Calculated properties

crystal	case	functional	remark	result
α-quartz SiO2(0001) with 9.7 geminal silanols per nm²	etch step (*O)Si(OH)3 + H3PO4(g) → *OH + Si(OH)3(OPO(OH)2)(g) (H3PO4 breaking the last Si-O back bond; once the site has reacted with 1 H2O), 1.44 nm² cell	transition-state theory on rev-vdW-DF2//r²SCAN+rVV10	r2SCAN+rVV10 missed its lab check on barriers; a barrierless path may exist; a higher saddle may lie on the way; the products lie above the transition state	log10 of the rate of crossing the barrier in s⁻¹ (from the gas at 1 Torr, per free site, 250 °C) -5.8; log10 of the rate of crossing the barrier in s⁻¹ (from the gas at 1 Torr, per free site, 600 °C) -4.4; log10 of the rate constant of crossing the barrier in s⁻¹ (from the adsorbed state, 25 °C) -13.4; log10 of the rate constant of crossing the barrier in s⁻¹ (from the adsorbed state, 250 °C) -3.1; log10 of the rate constant of crossing the barrier in s⁻¹ (from the adsorbed state, 600 °C) 2.3
a-InGaZnO₄ functionalized with OH at 6.9 groups/nm²	surface O atom (bonded to H and In, and to Ga of the adsorbate; 0.1 Å above the adsorbate-free surface's top heavy atom) beside reacted GaMe3 (split into C2H6Ga (on O) and CH3 (on Ga)), surface concentration Γ = 0.86 nm⁻²	r²SCAN on r²SCAN+rVV10 geometries	one small patch, and a learned potential made the glass; the surface is metastable, as it has a lower form; other products may be lower	Bader charge of O (ground state) -1.29 e; Bader charge of O (with the core hole, counting its charge) -0.81 e